MoO2Cl2 on pristine hexagonal wurtzite ZnO(10-10), undissociated, 0.75 molecules/nm²
functional: r2SCAN+rVV10
remark: partly dissociated, with a bond stretched by over 18%; at best metastable, as a reacted form is lower in r2SCAN+rVV10
d_min(Cl_ads-Zn_surf): 2.25 Å
d_min(O_ads-Zn_surf): 1.98 Å
d_min(Mo_ads-O_surf): 1.91 Å
largest change in Mo–Cl bond distance upon adsorption: 0.477 Å
largest change in Mo–O bond distance upon adsorption: 0.067 Å